First-principles data

Within PBEsol, Al₄SbPBi₂ (I4̄) is found to have a hole mass (harmonic mean over directions) of 0.150 m_e.
Ag₂ZnSiSe₄ (Pc) was studied in PBEsol (remark: doubtful), where its hole mass (harmonic mean over directions) equals 0.275 m_e.
Ca₄TeSe₃ (R3̄m) was studied in LDA, where its hole mass (harmonic mean over directions) equals 0.403 m_e.
Sr₃CaSe₄ (Cmmm) was studied in r²SCAN, where its hole mass (harmonic mean over directions) equals 0.457 m_e and its highest zone-centre vibration of the computed cell equals 200.3 cm⁻¹.
Ba₂AgAsO₆ (I4/m) was studied in PBEsol, where its hole mass (harmonic mean over directions) equals 2.667 m_e, its shear modulus (Hill average) equals 37.44 GPa, its Young's modulus (Hill average) equals 101.2 GPa, its elastic constant C11 equals 218.6 GPa and its elastic constant C12 equals 77.43 GPa.
Within TM, NaSrBi (F-43m) (remark: doubtful) is found to have a hole mass (harmonic mean over directions) of 2.695 m_e.
RbMg4PAs2 (P4/mmm) was studied in PBEsol, where its hole mass (harmonic mean over directions) equals 0.696 m_e, its shear modulus (Hill average) equals 17.25 GPa, its Young's modulus (Hill average) equals 43.25 GPa, its elastic constant C11 equals 85.11 GPa and its elastic constant C12 equals 14.66 GPa.
Hf₃S₄Se₂ (P3m1) was studied in r2SCAN+D3(BJ), where its hole mass (harmonic mean over directions) equals 0.334 m_e.
Within LDA, Ge₃Si (P4̄m2) (remark: doubtful: the gap is so narrow that the bands may be inverted) is found to have a hole mass (harmonic mean over directions) of 0.082 m_e.
Within r²SCAN, Li₂CaSe₂ (P3̄m1) is found to have a hole mass (harmonic mean over directions) of 0.545 m_e.
Cd₄SSeTe₂ (P3m1) was studied in r²SCAN, where its hole mass (harmonic mean over directions) equals 0.266 m_e.
Within r2SCAN-L, MgHgTe₂ (Pmn2₁) is found to have a hole mass (harmonic mean over directions) of 0.600 m_e.
Within r²SCAN, GaAlBP₃ (C222₁) is found to have a hole mass (harmonic mean over directions) of 0.322 m_e.
RbNaS (F4̄3m) was studied in LDA (remark: doubtful), where its hole mass (harmonic mean over directions) equals 3.735 m_e.
Sn₃SiO₈ (Immm) was studied in PBEsol+D3(BJ), where its hole mass (harmonic mean over directions) equals 1.379 m_e.
Within SCAN+rVV10, In₂P₂S₂TeSe₅ (P1) is found to have a hole mass (harmonic mean over directions) of 0.752 m_e.
Within revTPSS, MgHgZn₂Te₄ (P3m1) is found to have a hole mass (harmonic mean over directions) of 0.201 m_e.
Within r²SCAN, SnSi₇C₈ (P4̄m2) (remark: doubtful) is found to have a hole mass (harmonic mean over directions) of 0.845 m_e.
Within PBEsol, Ba₄BiP₃O₁₀ (P1) (remark: doubtful) is found to have a hole mass (harmonic mean over directions) of 4.464 m_e.
Within HSE06, RbCdBiBr₃Cl₃ (P1) (remark: doubtful) is found to have a hole mass (harmonic mean over directions) of 4.788 m_e.
Within WC, BeZn₂S₂Se (P3m1) is found to have a hole mass (harmonic mean over directions) of 0.350 m_e.
Zn6SeTe5 (P3m1) was studied in GLLB-SC, where its hole mass (harmonic mean over directions) equals 0.258 m_e.
strontium zinc oxide (P3₁21) was studied in r²SCAN, where its hole mass (harmonic mean over directions) equals 2.452 m_e.
Within PBEsol, magnesium germanium nitride (Cm) (remark: doubtful) is found to have a hole mass (harmonic mean over directions) of 1.359 m_e.
barium antimonate (Pbam) was studied in r²SCAN, where its hole mass (harmonic mean over directions) equals 1.477 m_e.
ScTlSnBr₆ (P312) was studied in r²SCAN (remark: doubtful), where its hole mass (harmonic mean over directions) equals 2.726 m_e.
Within MS-PBEl, BaPBiO₆ (P312) (remark: doubtful) is found to have a hole mass (harmonic mean over directions) of 5.468 m_e.
Within r²SCAN, SrLiBi (P6₃/mmc) is found to have a hole mass (harmonic mean over directions) of 0.165 m_e.
Within r²SCAN, Mg4InNbO8 (F-43m) is found to have a hole mass (harmonic mean over directions) of 1.042 m_e.
Within r²SCAN, LiZrNO (P6̄m2) is found to have a hole mass (harmonic mean over directions) of 1.256 m_e.
Within mBJ, SrPbMgO2ICl (Cm) is found to have a hole mass (harmonic mean over directions) of 1.314 m_e.
MgZnSe₂ (Pmc2₁) was studied in PBEsol, where its hole mass (harmonic mean over directions) equals 0.378 m_e, its shear modulus (Hill average) equals 19.18 GPa, its Young's modulus (Hill average) equals 51.55 GPa, its Poisson's ratio (Hill average) equals 0.344 and its longitudinal speed of sound in a polycrystal equals 4.362 km/s.